Within GGA-PBEsol, LiY3S3TeSe (space group No. 174) is found to have a formation energy of -1.39 eV per atom.
Within revTPSS, Cd2SSe(11-20) (space group No. 156) (d_slab = 8.6 Å) is found to have an ionization energy of 6.02 eV.